At the PBEsol level, zinc-blende gallium arsenide shows a lattice constant a of 5.661 angstrom, a calculated density of 5.295 g/cm3, a mean NN distance of 2.451 angstrom and a d_min(Ga–any atom) of 2.451 angstrom. Experimentally, GaAs (F-43m) has a = 5.646 Å and a density of 5.32 g/cm³ (semi-insulating).
According to GW (G0W0@LDA), K3Cl2I in P-6m2, no. 187 has a calculated minimum direct band gap of 5.629 eV.
At the PBE level, gallium-I shows a N(E) within ~0.2 eV of E_F of 0.217 states/eV per atom and an average electron speed at the Fermi level of 7.881 10⁵ m/s.
According to optB88-vdW, Sr2PdAu3Ge4 in I2_12_12_1, no. 24 has a N(E) within ~0.4 eV of E_F of 0.400 states/eV per atom.
At the PBE level, CoMnFeS4 in Imma, no. 74 (remark: not the ground state) shows a magnetic moment per atom of 0.63 μB/atom.
According to vdW-DF-cx, MoRu in Pm-3m (remark: doubtful) has an energy per atom referenced to the P-3m1 structure of 237.4 meV/atom.
At the revPBE level, HfTiSi2O8 in I-4m2, no. 119 (remark: doubtful: it includes the strain energy of another functional's geometry) shows a formation enthalpy of -2.78 eV atom⁻¹.
According to LDA, Ag5NiSn2 in Pmm2, no. 25 has a N(E) within ~0.2 eV of E_F of 0.333 states/eV per atom, a G_H of 33.34 GPa, a VRH Young's modulus of 91.87 GPa, a Hill-averaged Poisson ratio of 0.378, a longitudinal wave speed c_L in a polycrystal of 4.034 km s⁻¹ and a transverse wave speed c_T in a polycrystalline solid of 1.788 km s⁻¹.
According to r²SCAN, SrTlV2F11 in I4/m, no. 87 has a max. atomic spin moment m_s of 1.040 μ_B.
According to PBEsol, In3PAsSb in P3m1, no. 156 has a G_H of 24.00 GPa, a VRH Young's modulus of 62.51 GPa, an elastic stiffness constant C11 of 87.95 GPa, an elastic stiffness constant C12 of 37.33 GPa, an elastic stiffness constant C13 of 30.88 GPa and an elastic stiffness constant C33 of 99.61 GPa.
At the MACE-MPA-0 (machine-learned potential) level, Cu3In2GaO6 in P-3m1, no. 164 shows a formation enthalpy of -1.30 eV atom⁻¹.
At the PBE level, In2GaAlO6 in R3, no. 146 (uniaxial strain ε = +2.4% along [1-100]) shows a volume of 11.1 Å^3/atom.